compound; case; method; remark; binding energy (positive if bound) relative to 2 separate atoms of interstitial H 5.2 Å into the β-Ga2O3 (Fermi level at mid-gap of β-Ga2O3) [eV]
O vacancy with 2 H atoms added near the interface between amorphous SiO₂ and β-Ga₂O₃(2̄01); 1.0 Å into β-Ga₂O₃ from interface 1; DFT-HSE06; "one site in one model; the passivant doesn't stay bonded at the defect; its depth differs with its charge; not checked against measurements"; 0.36